Computed values

At the r2SCAN+D4 level, Tl in P63/mmc shows a calculated bandgap of 0.00 eV. When Tl (P63/mmc) is measured, the band gap is 0 eV (a metal, no gap).